r2SCAN+rVV10 gives Rb2PdWS4 (Fddd) a ΔH_f of -1.01 eV atom⁻¹.

DFT (r2SCAN) gives SrRh₆Sb₄ (#187) a ΔH_f of -0.60 eV atom⁻¹.

r2SCAN+rVV10 gives Sr₂PtBiN (#123) a ΔH_f of -0.86 eV atom⁻¹.

r2SCAN+rVV10 predicts that Ba₂BiAs (#63) has a ΔH_f of -1.13 eV atom⁻¹.

DFT (r2SCAN) predicts that Ca₇Ag₂Au₂ (#44) has a ΔH_f of -0.45 eV atom⁻¹.

DFT (r2SCAN) predicts that La₂Si₃ (#63) has a ΔH_f of -0.75 eV atom⁻¹.

r2SCAN+U predicts that Cs₂VF₆ (#63) has a ΔH_f of -3.18 eV atom⁻¹.

DFT (r2SCAN) predicts that YPt₂Ge (#62) has a ΔH_f of -1.10 eV atom⁻¹.

r2SCAN+U gives CeCo₂CmO₆ (#4) a ΔH_f of -2.54 eV atom⁻¹.

DFT (r2SCAN) predicts that Sr₂Ag₄AlSn₃ (#115) has a ΔH_f of -0.34 eV atom⁻¹.

DFT (r2SCAN) gives Ba₂CmReO₆ (#225) a ΔH_f of -2.80 eV atom⁻¹.

DFT (r2SCAN) predicts that TiNbGe (P4/nmm) has a ΔH_f of -0.56 eV atom⁻¹.